Computed values

Within r²SCAN, Rb₃GaPb₄ (Pmmn, #59) is found to have a calculated VBM–CBM gap of 0.0 eV.
NbCuGe₂ (P4/nmm, #129) was studied in r²SCAN, where its nearest-neighbour Cu–Ge distance equals 2.46 Å, its Ge–Ge nearest-neighbor distance equals 2.60 Å and its nearest-neighbour Nb–Ge distance equals 2.72 Å.
Within r²SCAN, MgIn₅ (P4/mmm, #123) is found to have an Im ε_inter at ħω = 3 eV of 4.3 and an Im ε_inter at ħω = 5 eV of 0.87.
Sr₂PaH₈ (Immm, #71) was studied in r²SCAN, where its H–H nearest-neighbor distance equals 2.17 Å, its nearest-neighbour Pa–H distance equals 2.25 Å and its nearest-neighbour Sr–H distance equals 2.40 Å.
Mg₅Ag₆Zn (Immm, #71) was studied in r²SCAN, where its nearest-neighbour Ag–Zn distance equals 2.74 Å and its nearest-neighbour Mg–Ag distance equals 2.80 Å.
Sc₄MoAl₃ (I4/mmm, #139) was studied in r²SCAN, where its absolute value of eQV_zz/h at the molybdenum nucleus equals 1.04 MHz and its position of the highest-frequency peak in the molybdenum NQR spectrum equals 0.311 MHz.
CsMoH₂Br₈ (P-1, #2) was studied in r2SCAN+U+rVV10 shifted to the HSE06 gap, where its calculated absorption onset energy minus bandgap equals 0.08 eV, its absorption threshold for vertical transitions at α = 10 μm⁻¹ equals 1.33 eV, its α_dir(589 nm) equals 19 per μm and its ideal solar cell efficiency for a 0.5 μm thick absorber with direct absorption only equals 30.2 %.
La₂RuCu₃Sn₄ (P-4m2, #115) was studied in r²SCAN, where its nearest-neighbour Cu–Sn distance equals 2.56 Å, its nearest-neighbour Ru–Sn distance equals 2.64 Å and its nearest-neighbour La–Sn distance equals 3.41 Å.
Li3Tb2ErSe6 (C2/m) was studied in r2SCAN shifted to the HSE06 gap, where its RI (λ = 589 nm, ⊥ ab plane) equals 2.54, its refractive index along the b axis at 589 nm equals 2.69 and its real part of the refractive index for E ∥ a at 589 nm equals 2.69.
Within r2SCAN+rVV10 shifted to the HSE06 gap, C13H14O3S2 (P21) is found to have a refractive index in the long-wavelength limit of 1.74, a high-frequency dielectric constant of 3.03, an index of refraction at 589 nm of 1.78, a Δn (long-wavelength limit) of 0.240, a birefringence Δn at 589 nm of 0.270 and a ν_d of 27.
NaTlSO₄ (P31c, #159) was studied in r²SCAN, where its ab-plane effective electron mass equals 0.82 m₀ and its electron effective mass along c equals 1.0 m₀.
Pb₂EuI₆ (R-3m, #166) was studied in r2SCAN+rVV10, where its EFG V_zz (Pb) equals 1.94 ×10²¹ V/m², its lead electric field gradient (EFG) asymmetry parameter equals 0.00, its EFG V_zz (Eu) equals 0.61 ×10²¹ V/m², its europium electric field gradient (EFG) asymmetry parameter equals 0.00, its absolute value of eQV_zz/h at the europium nucleus equals 13.3 MHz and its position of the highest-frequency peak in the europium NQR spectrum equals 4.00 MHz.